Calculated properties

r²SCAN predicts that an added Rh atom in a-HfAl2O5 (net charge +3, Fermi energy at midgap, cell average over ground-state sites) (remark: not checked against measurements; a learned potential made the glass; the glass settled further in some cells) has an E_sol (ref. bulk Rh) of 4.16 eV and a solution energy relative to a free Rh atom of -1.25 eV.
r2SCAN+rVV10 on r2SCAN geometries gives interstitial Ag in a bond-switching model of normal-density amorphous SiO2 (net charge +1, Fermi energy at midgap, cell average over ground-state sites) (remark: not checked against measurements; the glass is a bond-switching model) an E_sol (ref. bulk Ag) of 1.58 eV and a solution energy relative to a free Ag atom of -1.59 eV.
RPBE on r2SCAN geometries predicts that an added Re atom in a-W2C (geometry-optimized from the largest cavities, site average) (remark: not checked against measurements; a learned potential made the glass; an estimate, as the glass settled further at some sites; the glass settled further at some sites) has an E_sol (ref. bulk Re) of 0.63 eV.
PBEsol on rescaled r2SCAN geometries predicts that a N_i center in tetragonal IrO2 in P4_2/mnm (minimum-energy N_O kick-out configuration, N adjacent to 1 O, O host atoms displaced from lattice sites, N from N2 gas) (remark: not checked against measurements) has a solution energy E_sol excluding zero-point energy of 3.66 eV and a ZPE-corrected solution energy (ZPE from r2SCAN) of 3.72 eV.